Calculated properties

Calculations on cubic KPdF3 (Pm-3m) with RPA yield a first-neighbor magnetic coupling in the random-phase approximation (positive for AFM) of 50.34 meV.